Simulation summary

Compound  Space group  Case  Theory  Remark  Result  observed
ordered Ta<sub>5</sub>Ge<sub>2.5</sub>Si<sub>0.5</sub>  Fmm2, no. 42  -  GGA-PBEsol  -  electronic density of states near the Fermi level (within about 0.4 eV) 0.375 states/eV per atom  -
SnHgSe<sub>2</sub>  P-6m2, no. 187  -  PBE+D3(BJ)  -  mass density 6.038 g/cc; ⟨d<sub>NN</sub>⟩ 2.695 Å; lattice parameter along the a axis 4.280 Å; lattice parameter c 16.54 Å; average Sn-site bond length (3 nearest neighbors) 2.816 Å  -
niobium pentoxide (Nb<sub>2</sub>O<sub>5</sub>)  Cmmm, no. 65  +2.4% uniaxial strain parallel to [100]  GGA-PBE  -  lattice parameter along the a axis 3.943 Å; b 13.01 Å; lattice parameter c 3.877 Å; mass density 4.439 g/cc; ⟨d<sub>NN</sub>⟩ 1.952 Å; smallest first-neighbour distance of niobium 1.911 Å  unstrained Nb2O5 (phase not stated): density = 4.5 g/cm³
B2 AlRh  Pm-3m  -  GGA-PBEsol  -  ⟨ρλ⟩ (orientational average) 16.86 10⁻¹⁶ Ω m²; VRH Poisson's ratio 0.301; polycrystalline longitudinal sound velocity 6.437 km/s; v<sub>t</sub> (polycrystal) 3.436 km/s; Θ<sub>D</sub> (elastic) 482.9 K  -
MnNiAl  P6<sub>3</sub>/mmc, no. 194  +2% uniaxial strain parallel to [1-100]  WC  -  net spin moment 1.06 μ_B/atom  -
Si2GeSn  P3m1  -3% biaxial strain in the (0001) plane  GFN1-xTB (tight binding)  -  strain energy 12.43 meV atom⁻¹; ⟨σ<sub>∥</sub>⟩ (tension positive) -2.681 GPa  -
titanium disulfide (TiS<sub>2</sub>)  I-42d, no. 122  under an applied pressure of 1 GPa  GFN1-xTB (tight binding)  doubtful: it relaxed to a cell whose proportions differ from the given one's by over 8%  harmonic average of the effective mass of holes over crystal directions 2.611 m0  -
NbReS2Se2  P3m1  -  rev-vdW-DF2  -  mean atomic volume 19.7 Å³/atom  -